Computed values

Sr₄AuGa (space group No. 123) | WC | V/N: 34.7 Å³ per atom
tetrataenite (NiFe), +1.5% biaxial strain parallel to (110), zero out-of-plane strain | DFT-r2SCAN | average DOS within approximately ±0.2 eV of the Fermi level: 0.654 states/eV per atom | mean magnitude of the group velocity on the Fermi surface: 4.758 10⁵ m/s | near-EF spin polarization: -54.68 % | highest spin moment of any atom: 3.006 Bohr magnetons; vs experiment: unstrained Fe0.5Ni0.5 (alloy, Fm-3m): ordered moment = 2.6 μB (for Fe, neutron diffraction and magnetometry)
LaTi2CoIr (space group Cmcm) | DFT-r2SCAN | theoretical band gap: 0.00 eV
In2Te (space group C2/m) | vdW-DF3-opt1 | average DOS within approximately ±0.2 eV of the Fermi level: 0.230 states/eV per atom
ordered HgS₀.₂Se₀.₈ (space group No. 139) | SevenNet-l3i5 (machine-learned potential) | second-order elastic constant C44: 17.71 GPa | polycrystalline Poisson's ratio ν (Hill average): 0.377 | longitudinal sound speed in the polycrystalline material: 2.829 km s⁻¹ | isotropic aggregate VS: 1.259 km s⁻¹ | elastic-constant Debye temperature TD: 146.5 K
TiNbTa₄ (space group No. 216) | DFT-PBEsol | average DOS within approximately ±0.2 eV of the Fermi level: 1.597 states/eV per atom | arithmetic mean of the Voigt and Reuss shear moduli: 45.68 GPa | Hill Young's modulus EH: 126.3 GPa | second-order elastic constant C11: 234.7 GPa | second-order elastic constant C12: 150.6 GPa | second-order elastic constant C44: 48.24 GPa
ordered Ga₀.₂In₀.₈N (space group No. 119) | DFT-PBEsol | second-order elastic constant C44: 86.45 GPa | polycrystalline Poisson's ratio ν (Hill average): 0.318 | hardness (Vickers, empirical estimate): 8.964 GPa | longitudinal sound speed in the polycrystalline material: 5.717 km s⁻¹ | isotropic aggregate VS: 2.951 km s⁻¹ | elastic-constant Debye temperature TD: 402.6 K
MnCo₃Ga₄ (space group No. 123) | PET-OMat-S (machine-learned potential) | arithmetic mean of the Voigt and Reuss shear moduli: 64.66 GPa | Hill Young's modulus EH: 169.3 GPa | second-order elastic constant C11: 234.8 GPa | second-order elastic constant C12: 91.83 GPa | second-order elastic constant C13: 128.1 GPa | second-order elastic constant C33: 170.3 GPa